Simulation summary

DFT-r2SCAN predicts that an O atom (bonded to 3 In and 1 Zn; 3.33 Å from the defect) at an O vacancy holding one H (charge +1; as H on metal; the missing O was bonded to 3 In; nearest metals In at 2.1 Å, In at 2.2 Å, In at 2.5 Å, Zn at 3.1 Å and Zn at 3.1 Å) in indium zinc oxide (amorphous, 2 In per 1 Zn) (remark: such values missed their lab check; a learned potential made the glass) has a NQCC C_Q for ¹⁷O of 3.15 MHz and a η (EFG) of 0.74. HSE06 on r2SCAN geometries predicts that an O atom (bonded to 1 In and 3 Zn; 2.57 Å from the defect) at an O vacancy (charge +2; the missing O was bonded to 4 Zn; nearest metals Zn at 1.7 Å, Zn at 2.4 Å, Zn at 2.7 Å, Zn at 2.9 Å and In at 3.1 Å) in indium zinc oxide (amorphous, 1 In per 5 Zn) (remark: such values missed their lab check; a learned potential made the glass; includes a lasting rearrangement of the glass; the sign means little, as η is near 1) has a NQCC C_Q for ¹⁷O of -2.16 MHz. LAK on r2SCAN geometries gives an O atom (bonded to 3 Ga; 3.39 Å from the defect) at interstitial H (charge -1; as a hydroxyl; nearest metals Ga at 2.6 Å, In at 2.7 Å, Ga at 2.8 Å, Ga at 2.9 Å and Ga at 3.2 Å) in indium gallium oxide (amorphous, 1 In per 5 Ga) (remark: such values missed their lab check; a learned potential made the glass; metals trap two of the electrons, and in HSE06 such forms are almost never as stable as charge +1; includes a lasting rearrangement of the glass) a NQCC C_Q for ¹⁷O of 4.68 MHz. DFT-r2SCAN gives an O atom (bonded to 2 In and 2 Zn; 2.90 Å from the defect) at an O vacancy (charge 0; the missing O was bonded to 2 In and 2 Zn; nearest metals Zn at 1.5 Å, In at 1.9 Å, In at 2.3 Å, Zn at 2.3 Å and Zn at 3.5 Å) in a-InGaZnO (In:Ga:Zn = 3:1:1) (remark: such values missed their lab check; a learned potential made the glass; it may ionize in a larger cell) a NQCC C_Q for ¹⁷O of 1.43 MHz and a η (EFG) of 0.76.